formula  symmetry  functional  result  experiment
rhombohedral Li7Sr2Pt intermetallic  R3m, #160  DFT-r2SCAN  mass per unit volume 2.82 g/cm^3; cohesive energy E_c 2.17 eV per atom  -
monoclinic ordered Hf0.5Ti0.5O2  C2/c, #15  DFT-r2SCAN  mass per unit volume 7.66 g/cm^3; decomposition energy ΔE_d (compound minus competing phases) 6 meV per atom; cohesive energy E_c 7.29 eV per atom  Hf0.5Ti0.5O2 (Pbcn): density 7.21 g/cm³
rhombohedral CaMgGe2O6  R3, #146  DFT-r2SCAN  mass per unit volume 4.80 g/cm^3; decomposition energy ΔE_d (compound minus competing phases) 85 meV per atom; cohesive energy E_c 5.24 eV per atom  -
orthorhombic NbW3Te6Se2  Pmm2, #25  r2SCAN+rVV10  mass per unit volume 8.75 g/cm^3; decomposition energy ΔE_d (compound minus competing phases) 44 meV per atom; cohesive energy E_c 4.67 eV per atom; DOS at E_F 0.30 per eV per atom  -
dolomite-type SrMg(CO3)2  -  DFT-r2SCAN  mass per unit volume 3.36 g/cm^3; decomposition energy ΔE_d (compound minus competing phases) 10 meV per atom; cohesive energy E_c 5.91 eV per atom  -
orthorhombic Y2Se2S  Immm, #71  r2SCAN+rVV10  mass per unit volume 4.45 g/cm^3; decomposition energy ΔE_d (compound minus competing phases) 37 meV per atom; cohesive energy E_c 5.67 eV per atom  -
orthorhombic cesium barium iodide (Cs4BaI6)  Immm, #71  r2SCAN+rVV10  mass per unit volume 4.49 g/cm^3; decomposition energy ΔE_d (compound minus competing phases) 47 meV per atom; cohesive energy E_c 3.12 eV per atom  -
cubic RuBe2Al intermetallic  Fm-3m, #225  DFT-PBEsol  mass per unit volume 5.65 g/cm^3; DOS at E_F 0.41 per eV per atom  -
Th2Si(P2O7)3  P21/m  DFT-r2SCAN  mass per unit volume 3.89 g/cm^3; decomposition energy ΔE_d (compound minus competing phases) 26 meV per atom; cohesive energy E_c 6.02 eV per atom  -
monoclinic SbIO2F4  C2, #5  r2SCAN+D4  mass per unit volume 4.66 g/cm^3; decomposition energy ΔE_d (compound minus competing phases) -14 meV per atom  -
MgMoO4  P-43m  DFT-r2SCAN  mass per unit volume 3.81 g/cm^3; cohesive energy E_c 5.50 eV per atom  -
K3RhCl6  P21/c  r2SCAN+rVV10  mass per unit volume 2.68 g/cm^3; decomposition energy ΔE_d (compound minus competing phases) 29 meV per atom; cohesive energy E_c 3.40 eV per atom  -